Compound, Symmetry, Functional, Remark, Result
scandium oxide Sc₅O₇, C2/m, r²SCAN, -, Sc 3d projected DOS at the Fermi level (states/eV per Sc atom) 0.25; O 2p projected DOS at the Fermi level (states/eV per O atom) 0.016
NdBi₂O₄I, P4/mmm, r²SCAN, -, modulus of rigidity (G) 37.8 GPa; Young's modulus E 95.9 GPa; Poisson's ratio (μ) 0.27; density 8.11 g/cm3; hydrostatic bulk modulus 62.5 GPa; elastic anisotropy (universal index) 1.3
thorium rhodium arsenide ThRhAs, P6₃mc, r²SCAN, -, shortest Rh–As distance 2.51 angstrom; shortest Th–Rh distance 3.03 angstrom
Sc₄MgRhCu₂ intermetallic, R3̄m, r²SCAN, -, electric field gradient (EFG) V_zz at copper nuclei 0.01 ×10²¹ V/m²
β-pearl ash, -, HSE, -, calculated bandgap 5.79 eV
cesium thallium calcium chloride Cs₂TlCa₂Cl₇, I4/mmm, r2SCAN shifted to the HSE06 gap+SOC, -, lowest photon energy with direct absorption coefficient α_dir ≥ 1 μm⁻¹ 5.27 eV; calculated absorption onset relative to the band gap 0.03 eV; lowest photon energy with direct absorption coefficient α_dir ≥ 10 μm⁻¹ 5.57 eV; α_direct at λ = 589 nm 0.00 per μm; η_max of an ideal 0.5 μm thick solar cell (direct transitions only) 0.0 %
La₂Rh₄Ge₃Si, P4̄m2, r²SCAN, -, average QTAIM atomic volume of La 20.5 Å³; average QTAIM atomic volume of Rh 19.8 Å³; average QTAIM atomic volume of Ge 16.2 Å³; average QTAIM atomic volume of Si 14.5 Å³
hafnium manganese silicide HfMnSi, Pnma, r²SCAN, "metallic, and in good metals electrons carry most of the heat", B/G 1.31; longitudinal sound velocity 5.47 km s⁻¹; v_t 3.37 km s⁻¹; average elastic wave velocity v_m 3.71 km s⁻¹; T_D 442 K; minimum lattice thermal conductivity κ_min 1.1 W/m·K